DFT results

Within r²SCAN with HSE06 band edges, O on the S site (O_{S}) in pyrite-type RuS2 (space group Pa-3) (in the growth that favours it most) is found to have a defect formation energy ΔHD,q (q = +2, EF = EV) of 0.61 eV, a defect formation energy ΔHD,q (q = 0, EF = EV) of 1.02 eV and a defect formation energy ΔHD,q (q = -1, EF = EV) of 3.36 eV.

H at an interstitial site (H_{i}) in ordered In0.75Al0.25Sb (space group I-42m) (in the growth that favours it most) was studied in r²SCAN+rVV10 with HSE06 band edges, where its defect formation energy ΔHD,q (q = +1, EF = EV) equals 1.48 eV and its defect formation energy ΔHD,q (q = -1, EF = EV) equals 2.24 eV.

Within r²SCAN with HSE06 band edges, Li on the Mg site (Li_{Mg}) in β-Mg2P2O7 (space group C2/m) (in the growth that favours it most) (remark: further charges may be stable) is found to have a defect formation energy ΔHD,q (q = 0, EF = EV) of 1.52 eV and a defect formation energy ΔHD,q (q = -1, EF = EV) of 3.36 eV.

Se vacancy in AgGaTeSe (space group Cc) (in the growth that favours it most) was studied in r²SCAN+rVV10 with HSE06 band edges, where its defect formation energy ΔHD,q (q = +2, EF = EV) equals 1.66 eV, its defect formation energy ΔHD,q (q = +1, EF = EV) equals 2.44 eV, its defect formation energy ΔHD,q (q = 0, EF = EV) equals 2.14 eV, its defect formation energy ΔHD,q (q = -1, EF = EV) equals 2.58 eV and its defect formation energy ΔHD,q (q = -2, EF = EV) equals 3.67 eV.